First-principles data

When tetragonal TaMn₃Pd₁₂ (space group P4/mmm, #123) is calculated with DFT (r2SCAN), the formation energy is -0.41 eV per atom.
We ran r2SCAN+rVV10 on monoclinic Mn₂Zn₃Sb₄ (space group P2₁, #4) (remark: the magnetic order is undecided) and found that its largest atomic moment is 3.92 μB, its magnetisation is 0.44 T, its size of the spin polarisation at Fermi level is 21 % and its lead of parallel spins over the best other order is 0.0 meV per magnetic atom.
We ran PBEsol+DMFT at 600 K with a fixed double counting, paramagnetic on ZrNb2Fe4Ni (space group R3m) (double counting: fixed, bands: pbesol, kelvin: 600) and found that its paramagnet's gap by DMFT is 0.0 eV, its mass enhancement by DMFT is 1.88, its electronic heat capacity coefficient γ by DMFT, per formula unit is 60.5 mJ/(mol K²), its paramagnet's largest lasting local moment along one axis by DMFT is 0.94 μB and its largest instantaneous local moment along one axis by DMFT is 2.04 μB.
We ran r2SCAN+rVV10 on SnO2(N2O4) (space group Pca21) and found that its calculated least direct gap is 2.28 eV.
When K2Ba2SCl4 (space group I4/mmm) is calculated with DFT (r2SCAN), the magnetic moment is 0.00 μB per atom.
We ran derived from DFT (r2SCAN) on orthorhombic RbLi(NO₃)₂ (space group P2₁2₁2₁, #19) (start: r²SCAN) and found that its band gap of the r2SCAN run from which G0W0 starts is 4.00 eV.
When orthorhombic NiPd₂ (space group Immm, #71) (double counting: fixed, bands: pbesol, kelvin: 600) is calculated with PBEsol+DMFT at 600 K with a fixed double counting, paramagnetic, the paramagnet's gap by DMFT is 0.0 eV, the mass enhancement by DMFT is 1.90, the electronic heat capacity coefficient γ by DMFT, per formula unit is 33.4 mJ/(mol K²), the paramagnet's largest lasting local moment along one axis by DMFT is 0.60 μB and the largest instantaneous local moment along one axis by DMFT is 1.07 μB.
When rhombohedral BaSm₂MnHPO₂F₂ (space group R3m, #160) is calculated with DFT (r2SCAN), the gain of a spin spiral over the lowest collinear order is 14.5 meV per magnetic atom, the twist of the spin spiral is 297 ° per nm, the period of the spin spiral is 12 Å and the angle from collinear of the spiral's nearest spins that turn is 60 °.
We ran r2SCAN+rVV10 on tetragonal TlGaAs₂ (space group I4̄2d, #122) and found that its volume is 26.0 Å³ per atom.
We ran DFT (r2SCAN) on monoclinic RaRhCuH₆ (space group P2₁/c, #14) and found that its volume is 11.1 Å³ per atom.
When BaAl2S4 (space group I422) is calculated with DFT (r2SCAN), the magnetic moment is 0.00 μB per atom.
When Y2Mn2O5 (space group Pnma) is calculated with hybrid DFT (HSE06), the calculated band gap is 2.99 eV.